r2SCAN meta-GGA predicts that AuLi3 (Fm-3m, cubic) has a B_0 of 36 GPa.
r2SCAN meta-GGA predicts that Co24LuMn23 (I4/mmm, tetragonal) has a B_0 of 196 GPa.
DFT (PBEsol) gives Cd2Os2Zr3 (I4/mmm, tetragonal) a B_0 of 130 GPa.
r2SCAN+rVV10 predicts that B2Br24Cl6F8GaRb31 (R3m, rhombohedral) has a B_0 of 16 GPa.